Simulation summary

Within r2SCAN, Ac$_{2}$H$_{5}$ [No. 141] is found to have a 400–700 nm absorption cross section per volume of a sphere in water in the small-particle limit of 15 μm²/μm³ and a 700–1350 nm absorption cross section per volume of a sphere in water in the small-particle limit of 8.0 μm²/μm³.